Task: estimate the r2SCAN+rVV10 result for Re single atom on freestanding graphene with a V$_{6}$ hole (one C6 ring removed) edged by 6 substitutional N atoms (adsorbed state, 66-atom supercell of the sheet).
Answer: adatom-side work function 4.11 eV